Calculated properties

* Y3PdCu2 (Cmmm): r²SCAN ħω_p (intraband, unscreened) 4.89 eV, minimum unscreened plasma energy over polarizations 4.40 eV, position of the lowest plasmon resonance 11.67 eV, negative of the ratio of the real to the imaginary part of the permittivity at 633 nm 0.47, total solar absorptance of an opaque surface 39 %, visible light transmission (VLT) through a 10 nm film 50 %
* ZrV8W3 (P3m1): r²SCAN shear modulus μ 78.3 GPa, Young's modulus (Y) 210 GPa, ν 0.34, mass density 9.93 g/cm3, bulk modulus B 218 GPa, Ranganathan–Ostoja-Starzewski anisotropy index 0.07
* La2Rh4GeSi3 (P-4m2): r²SCAN plasma frequency 4.08 eV, √⟨v_F²⟩ 4.47 ×10⁵ m/s, resistivity–mean free path product (ρλ) 14.0 ×10⁻¹⁶ Ω m², minimum plasma frequency 2.01 eV, largest principal plasma frequency 4.79 eV, resistivity × MFP along the best axis 10.3 ×10⁻¹⁶ Ω m²
* C10H11NO4S (P-1): r2SCAN+rVV10 number of 2p electrons per nitrogen atom in filled states 1.9, normalized first moment of the occupied N 2p projected density of states about the VBM -8.15 eV, number of 3p electrons per sulfur atom in filled states 4.0, normalized first moment of the occupied S 3p projected density of states about the VBM -1.98 eV
* Cu5AgAu6 (Immm): r²SCAN cell volume per atom 15 A^3/atom
* SrRhCu2 (R3m): r²SCAN ħω_p (intraband, unscreened) 4.53 eV, minimum unscreened plasma energy over polarizations 2.98 eV, position of the lowest plasmon resonance 6.75 eV, total solar absorptance of an opaque surface 47 %, visible light transmission (VLT) through a 10 nm film 31 %, energy width ΔE of the hyperbolic window 0.00 eV
* C26H34Br2N2 (P-1): r2SCAN+rVV10 number of 4p electrons per bromine atom in filled states 5.0, normalized first moment of the occupied Br 4p projected density of states about the VBM -2.67 eV
* TaFe5Al4 (P4/mmm): r²SCAN ρλ product along the least favorable axis 44.4 ×10⁻¹⁶ Ω m²